First-principles data

AlN, Si_N by r2SCAN with HSE06 band edges (remark: may be too deep; the host's gap may be too narrow; this method missed its lab check) -> (+/2+) double donor level above the valence band 1.75 eV, (+/2+) double donor level below the conduction band 3.84 eV